Simulation summary

Crystal, Symmetry, Case, Functional, Remark, Substitution energy [eV]
GeAs₂Te₄, "R3̄m, #166", "Re atom occupying a Te lattice site (3-fold site), 1 of 16 replaced", TPSS, doubtful: it includes the strain energy of another functional's geometry, 1.9
Sr₂HFCl₂, "P4̄m2, #115", "I atom occupying a Cl lattice site, 1 of 16 replaced", PBEsol, -, 1.5
VPd5As, P4/mmm, "Ag substituting for Pd (11-fold site), 1 in 20", HSE06, -, 1.1
Ta₃ReS₆Se₂, "Cm, #8", "P atom occupying a Se lattice site, 1 of 4 replaced", PET-OMat-S (machine-learned potential), doubtful: it includes the strain energy of another functional's geometry, 1.4
AcZn₂PN₄, "I4̄2m, #121", "As atom occupying a N lattice site, 1 of 16 replaced", MACE-MPA-0 (machine-learned potential), -, 2.4
ordered Mg₀.₅Zn₀.₅Sc, "P4mm, #99", "Al atom occupying a Zn lattice site, 1 of 8 replaced", HSE06, -, -0.1
AgP₂BiS₆, "P1̄, #2", "Se atom occupying a S lattice site (site 2 of 6), 1 of 24 replaced", r²SCAN+D3(BJ)-ATM, doubtful: it includes the strain energy of another functional's geometry, 0.3
Mg₁₀Zn₃Ga₃, "P6̄2m, #189", "Sn atom occupying a Mg lattice site (next to 3 Ga, 2 Mg and 3 Zn), 1 of 20 replaced", vdW-DF3-opt2, doubtful: it includes the strain energy of another functional's geometry, 0.3
TaWMoP₃, "P6̄m2, #187", "Nb atom occupying a Ta lattice site (site 1 of 2), 1 of 6 replaced", SCAN+rVV10, doubtful: it includes the strain energy of another functional's geometry, -0.4
Mn3GaC, R-3m, "Si substituting for Ga, 1 in 7", PET-OMat-S (machine-learned potential), -, -0.1
Al₄Zr₂C₅, "R3̄m, #166", "Mo atom occupying a Zr lattice site, 1 of 6 replaced", HSE06, -, 2.6
Ge₂Sb₄Se₃Te₅, "Cm, #8", "P atom occupying a Se lattice site (next to 3 Sb), 1 of 9 replaced", HSE06, doubtful: it includes the strain energy of another functional's geometry, 1.0
kesterite Cu₂ZnGeTe₄, -, "Sn atom occupying a Cu lattice site (site 1 of 2), 1 of 10 replaced", HSE06, doubtful: it includes the strain energy of another functional's geometry, 2.1
Ga₂BAs₂Sb, "Cm, #8", "C atom occupying a B lattice site, 1 of 5 replaced", r2SCAN, -, 2.9
Zn₂HfO₄, "Imma, #74", "Sb atom occupying a Zn lattice site (4-fold site), 1 of 8 replaced", LDA, doubtful: it includes the strain energy of another functional's geometry, 3.6
Ba₂CaF₆, "Immm, #71", "Sr atom occupying a Ba lattice site, 1 of 8 replaced", HSE06, doubtful: it includes the strain energy of another functional's geometry, -0.1
Sr5Pb3F, Fmmm, "Sb substituting for Pb (9-fold site), 1 in 12", r²SCAN+SOC, doubtful: it includes the strain energy of another functional's geometry, -1.2
CuAl2-type iron distannide, -, "Na atom occupying a Fe lattice site, 1 of 8 replaced", PBEsol, not the ground state, 1.1
Nb₃Te₄, "P6₃/m, #176", "I atom occupying a Te lattice site (6-fold site), 1 of 16 replaced", PET-OMat-S (machine-learned potential), -, 0.9
Mg3YPd4, P4/mmm, "Sc substituting for Y, 1 in 4", r2SCAN, -, -0.2
In₄Al₂P₃As₃, "Pmm2, #25", "Sn atom occupying a P lattice site (site 2 of 3), 1 of 6 replaced", r²SCAN+D3(BJ)+SOC, -, 2.2
chalcopyrite copper aluminum sulfide, -, "Fe atom occupying an Al lattice site, 1 of 8 replaced", MACE-MPA-0 (machine-learned potential), -, 2.1
In₆Se₅S, "P3m1, #156", "Zn atom occupying an In lattice site (site 2 of 6), 1 of 18 replaced", SevenNet-0+D3(BJ) (machine-learned potential), -, 0.4
Ag2CuAl4, R3m, "Sn substituting for Al (next to 3 Ag, 6 Al and 3 Cu), 1 in 16", MACE-MPA-0 (machine-learned potential), -, 0.6
Sn₅O₆, "P2₁/c, #14", "N atom occupying an O lattice site (site 2 of 3), 1 of 24 replaced", LDA, doubtful: it includes the strain energy of another functional's geometry, 4.0
TaPd2, Immm, "Pb substituting for Ta, 1 in 9", LDA, doubtful: it includes the strain energy of another functional's geometry, 1.9
Hf₂Rh, "Fd3̄m, #227", "Ta atom occupying a Hf lattice site (6-fold site), 1 of 16 replaced", rVV10, doubtful: it includes the strain energy of another functional's geometry, 0.6
KAsSe₂, "Cc, #9", "Cl atom occupying a Se lattice site (site 2 of 4), 1 of 16 replaced", r2SCAN, -, -0.2
Ac₂VAlO₆, "Fm3̄m, #225", "Pb atom occupying an Al lattice site, 1 of 4 replaced", PBEsol, doubtful: the cell isn't fully relaxed, 9.9
TiPt₂Ga, "Pmmn, #59", "Al atom occupying a Ga lattice site, 1 of 8 replaced", HSE06, -, -0.6
NbS, P-3m1, "Pb substituting for Nb, 1 in 18", r2SCAN, -, 3.2
Ti2InN, P63/mmc, "Ag substituting for Ti, 1 in 16", r2SCAN, -, 3.1